DFT results

## 21R-SiC, selenium replacing carbon (SeC) (site 1 of 7), 3.57% Se substitution
r2SCAN meta-GGA results
calculated widest gap near the Fermi level: 0.301 eV
calculated gap between filled and empty levels: 0.301 eV
measured: undoped SiC (21R, R3m): band gap 2.86 eV (exciton energy gap, at 4.2 or 6 K)

## BaSrSe₂O₈ (No. 148), nitrogen replacing oxygen (NO) (4-fold site), 12.5% N substitution
DD-RSH-CAM results
remark: doubtful
calculated widest gap near the Fermi level: 5.335 eV